{"formula": "interstitial C at the asymmetric 35.4° grain boundary (1 -4 1)/(-11 -4 5) (Σ27) in bcc Mo", "case": "site ranked 28 of 67 from the most stable by a learned potential, 0.79 solute atoms per nm²", "xc": "DFT (r2SCAN)", "shortest C-Mo distance [Å]": 2.00, "Bader charge of the C solute [e]": -1.57, "Voronoi volume of the C solute [Å³]": 9.3}